DFT results

Q: What does r2SCAN+rVV10 on r2SCAN geometries give for the recoil ejection of HfCl from the surface of (-111) facet of monoclinic HfO2, bare before replacement of O by 2 Cl at 3.1 nm⁻² (kick along the outward surface normal applied to HfCl as a unit, bridging ligands included, 4 Hf-O, 1 Hf-Cl and 1 Cl-Hf surface bonds, Hf 2.33 Å beneath the topmost atom, 1.31 nm² supercell, T = 0 K) (remark: not checked against measurements)?
A: The unrelaxed binding energy of HfCl (cost of removal as a neutral unit, all atoms fixed) is 20.30 eV.